Simulation summary

wurtzite aluminum nitride in P6_3mc, #186, defect pair of a substitutional B impurity at the Al site and an Al vacancy (B_Al–V_Al), charge -2, spin 1/2, about C1 symmetry, nucleus: Al with 4 N at 1.87 to 1.95 Å, 1.95 Å from the atom with the most spin
functional: r2SCAN on HSE06 geometries
remark: the isotropic part lacks core polarization
isotropic ²⁷Al hyperfine coupling a: -26.2 MHz
axial ²⁷Al hyperfine coupling b (A∥ = a + 2b): 0.78 MHz

amorphous In-Ga-Zn oxide (In:Ga:Zn = 2:1:2), Zn atom (bonded to 4 O; 3.38 Å from the defect) at an O vacancy holding one H (charge -1; as H on metal; the missing O was bonded to 3 In and 1 Ga; nearest metals Ga at 1.6 Å, In at 2.2 Å, In at 2.4 Å, In at 2.5 Å and Ga at 3.4 Å)
functional: LAK on r2SCAN geometries
remark: such values missed their lab check; a learned potential made the glass; the structure isn't a minimum in HSE06; it may ionize in a larger cell; metals trap two of the electrons, and in HSE06 such forms are almost never as stable as charge +1; the sign means little, as η is near 1
quadrupole coupling C_Q of ⁶⁷Zn: -18.6 MHz

sapphire (aluminum oxide), defect pair of a substitutional Mg impurity at the Al site and an Al vacancy (Mg_Al–V_Al), charge -1, spin 1/2, about C1 symmetry, nucleus: O with 3 Al at 1.86 to 1.92 Å, with the most spin
functional: HSE06 hybrid DFT
remark: the ground state is unsure
isotropic ¹⁷O hyperfine coupling a: -51.1 MHz
axial ¹⁷O hyperfine coupling b (A∥ = a + 2b): -123 MHz
quadrupole coupling eQVzz/h of ¹⁷O: -13.1 MHz
field-gradient asymmetry η: 0.19
net spin on the atom (in its Voronoi cell): 0.787 electrons
net s spin on the atom (in its PAW sphere): 0.012 electrons

a-HfO2 (6.7 OH/nm²), reaction O-H* + HfCp2Cl2 → O-Hf(C5H5)2Cl* + HCl (HfCp2Cl2 = dichlorobis(cyclopentadienyl)hafnium) at a full inhibitor layer of aniline (bound by aniline + OH* → C6H6N* + H2O; 4.2 per nm²), less one molecule per cell,, 1.19 nm² cell, gas at 10 Pa
functional: transition-state theory on r2SCAN+rVV10
remark: not checked against measurements; from a constrained structure, not a true saddle; one patch of a glass that a learned potential made; with estimated vibrations
log10 of the prefactor of the reaction from the adsorbed state in s⁻¹ (250 °C): 13.4
log10 of the rate constant of the reaction from the adsorbed state in s⁻¹ (250 °C): -2.8

m-ZrO2 (space group P21/c) with substitutional La at 3.12% and Gd at 3.12% of cation sites plus charge-compensating vacancies at 1.56% of O sites, stress-free, one quasi-random Zr30LaGdO63 cell
functional: HSE06 on r2SCAN+rVV10 geometries
remark: not checked against measurements; 4f levels left out
theoretical band gap (counting any defect levels): 4.93 eV

zinc-blende SiGe, defect pair of a Si vacancy and an interstitial H atom (V_Si–H_i), an ordered alloy, charge -1, spin 1, about C3v symmetry, nucleus: Ge with 3 Si at 2.40 to 2.43 Å and 1 H at 2.74 Å, with the most spin, mean of 3 alike
functional: PBEsol on HSE06 geometries
remark: the isotropic part lacks core polarization
isotropic ⁷³Ge hyperfine coupling a: -79.6 MHz
axial ⁷³Ge hyperfine coupling b (A∥ = a + 2b): -4.87 MHz

electron-attachment-induced PH3 loss from gas-phase Mo(CO)2(PH3) giving Mo(CO)2⁻
functional: ωB97M-V//ωB97X-D3(BJ)
remark: not checked against measurements
thermochemical threshold energy at 0 K: 0.67 eV

amorphous InGaZnO4 cooled from the melt at 3 K/ps, O atom (bonded to 1 Ga and 2 Zn; to 1 In, 1 Ga and 2 Zn without the defect; 3.30 Å from the defect) at an O vacancy (charge +2; the missing O was bonded to 2 In, 1 Ga and 1 Zn; nearest metals In at 2.3 Å, Zn at 2.4 Å, In at 2.4 Å, Ga at 2.7 Å and Zn at 3.2 Å)
functional: HSE06 on r2SCAN geometries
remark: such values missed their lab check; a learned potential made the glass
quadrupole coupling C_Q of ¹⁷O: -5.39 MHz

reaction RuCp(CO)* → Ru(CO)* + (Cp)* on Ru(10-15)
functional: harmonic transition-state theory on rev-vdW-DF2
remark: this method missed its lab check on barriers
log10 of the forward rate constant in s⁻¹ (200 °C): 6.1
log10 of the forward rate constant in s⁻¹ (300 °C): 7.4
log10 of the forward rate constant in s⁻¹ (400 °C): 8.3
log10 of the backward rate constant in s⁻¹ (300 °C, per site at unit coverages): 8.2

clean TiN (100) facet, reaction RuCp2 → C10H9Ru* + H* (by C-H scission, with the H going to the surface's N; RuCp2 = bis(cyclopentadienyl)ruthenium) at a full inhibitor layer of butylphosphonic acid (bound by BuPO3H2 → PC4H10O3* + ½ H2; 5.6 per nm²), 1.78 nm² cell
functional: rev-vdW-DF2//r2SCAN+rVV10
remark: not checked against measurements; a surface atom is drawn up, over an unknown barrier; from a constrained structure, not a true saddle
transition-state energy (relative to the separated reactants): 14.38 eV
shift of the transition-state energy by the inhibitor (inhibited less uninhibited surface, each at its best site): 13.96 eV

I(ads) on NiAl(110) with Al/Ni termination and 7.5 Cl(ads) per nm² already present, 0.94 nm² cell
functional: optB88-vdW//rev-vdW-DF2
remark: the same calculation in rev-vdW-DF2 missed its lab check on clean surfaces
adsorption energy (negative if bound): -2.69 eV
change in adsorption energy from the clean surface (positive if weaker): -0.02 eV

the reaction SiI3N(C(CH3)(NCH3))(CH3)* → Me-amd* + SiI3* on Si-terminated IrSi(011) (axes b < a < c), Me-amd: N,N'-dimethylacetamidinate
functional: RPBE//rev-vdW-DF2
remark: a lower, chelated state may have been missed; the path may rise further; a lower path, on which other bonds change too, may exist; only an estimate, as no saddle converged; further bonds break past the saddle; the reactant is unbound in this method, so this means little
activation barrier from the adsorbed reactant: 0.90 eV

a-InZnO (In:Zn = 2:1), O atom (bonded to 3 In and 1 Zn at 2.03 to 2.30 Å), defect-free, quenched sample 1
functional: r2SCAN with semicore states
remark: such values missed their lab check; a learned potential made the glass; the sign means little, as η is near 1
quadrupole coupling C_Q of ¹⁷O: 3.43 MHz

gaseous SiMe3I
functional: PBE0-D3(BJ)
Si-C distance (centre to ligand): 1.863 Å
Si-I distance (centre to ligand): 2.475 Å
intrinsic atomic orbital charge on the central Si: 1.06 e
Bader charge on the central Si: 2.72 e

a-GaZnO (Ga:Zn = 1:2), hydroxyl's O at interstitial H (charge -1; with two electrons trapped on metals)
functional: HSE06 on r2SCAN geometries
remark: such values missed their lab check; a learned potential made the glass; some sites may ionize in a larger cell; some sites include a lasting rearrangement of the glass; most sites are probably less stable than at charge +1
size of the quadrupole coupling C_Q of ¹⁷O (mean over 8 sites): 5.74 MHz
size of the quadrupole coupling C_Q of ¹⁷O (lowest of 8 sites): 2.99 MHz
size of the quadrupole coupling C_Q of ¹⁷O (highest of 8 sites): 6.72 MHz
scatter (1σ) of the size of the quadrupole coupling C_Q of ¹⁷O (over 8 sites): 1.18 MHz

gas-phase abstraction Ru(EtCp)2 + CH3 → Ru(cyclo[C(CHCH3)CHCHCHCH])(EtCp) + CH4
functional: transition-state theory with Eckart tunneling on ωB97M-V//ωB97X-D3(BJ)
remark: not checked against measurements
log10 of the reaction probability per collision (100 °C, high-pressure limit): -9.2
log10 of the reaction probability per collision (200 °C, high-pressure limit): -8.2
log10 of the reaction probability per collision (300 °C, high-pressure limit): -7.5
log10 of the reaction probability per collision (400 °C, high-pressure limit): -6.9

a-InGaZnO (In:Ga:Zn = 10:1:1), O atom (bonded to 3 In; 3.89 Å from the defect) at interstitial H (charge -1; as a hydroxyl; nearest metals Zn at 2.5 Å, In at 2.6 Å, In at 2.7 Å, In at 3.4 Å and In at 3.6 Å)
functional: LAK on r2SCAN geometries
remark: such values missed their lab check; a learned potential made the glass; it may ionize in a larger cell; metals trap two of the electrons, and in HSE06 such forms are almost never as stable as charge +1; includes a lasting rearrangement of the glass
quadrupole coupling C_Q of ¹⁷O: 5.06 MHz

gaseous SnMe2(OPh), name: dimethyl(phenoxo)tin
functional: ωB97M-V//ωB97X-D3(BJ)
remark: not checked against measurements
adiabatic electron affinity: 2.37 eV

a-SiO2 (4.1 OH/nm²), inhibitor layer of 1-hexyne (bound by BuCCH + H* → C6H11*), 1.45 nm² cell
functional: rev-vdW-DF2//r2SCAN+rVV10
remark: r2SCAN+rVV10 missed its lab check on layers' densities and losses; one patch of a glass that a learned potential made; the slab has a lower form; this layer may not form
saturation coverage (until sites run out or further molecules gain over 0.7 eV less than the first): 3.4 molecules per nm²

interstitial H in amorphous In-Ga-Zn oxide (In:Ga:Zn = 5:1:3), mean over sites
functional: HISS + transition-state theory with r2SCAN prefactors
remark: a learned potential made the glass; not checked against measurements; in r2SCAN it would probably ionise first at some sites; a larger cell would probably lower r2SCAN's barrier at some sites
log10 of the lowest-barrier hop's rate per second (charge -1, H moves among the metals, at 100 °C): 2.1
log10 of the lowest-barrier hop's rate per second (charge -1, H moves among the metals, at 250 °C): 5.2
log10 of the lowest-barrier hop's rate per second (charge -1, H moves among the metals, at 400 °C): 7.0

bare Cu(111), tetrakis(dimethylamido)hafnium adsorbed on a full inhibitor layer of butylamine (bound by BuNH2 → C4H10N* + ½ H2; 6.1 per nm²), less one molecule per cell,, 1.48 nm² cell
functional: optB88-vdW//r2SCAN+rVV10
remark: not checked against measurements
molecular adsorption energy (negative if bound): -0.86 eV

the gas-phase dissociative ionization e⁻ + ReH → Re + H⁺ + 2 e⁻
functional: ωB97M-V//ωB97X-D3(BJ)
remark: not checked against measurements
thermochemical threshold energy at 0 K: 15.55 eV

the third transition state in the aqueous cleavage of the Ge-Ge bond of GeH(GeH3)2-GeH3 (a cluster model of germanium) by water, 3 further explicit waters, in pure water, direct path with no adduct; at this point: H transfer
functional: ωB97M-V/SMD//B3LYP-D4
intrinsic atomic orbital charge on the central Ge: 0.53 e
intrinsic atomic orbital charge on the leaving Ge: -0.18 e

a-InGaZnO (In:Ga:Zn = 1:1:4), O atom (neighbours Ga at 1.86 Å (which has 4 O), Ga at 1.87 Å (4 O), Zn at 1.89 Å (4 O)), defect-free, quenched sample 3, 1 eV broadening, energy scale calibrated to ZnO's measured peak
functional: r2SCAN with a full core hole
remark: such values missed their lab check; a learned potential made the glass
onset of the O K-edge absorption (where the cross-section reaches 0.25 Mb): 532.92 eV
centroid of the O K-edge absorption (over 528 to 548 eV): 538.76 eV
peak energy of the O K-edge absorption (1st of 2 peaks): 535.5 eV
peak energy of the O K-edge absorption (2nd of 2 peaks): 546.1 eV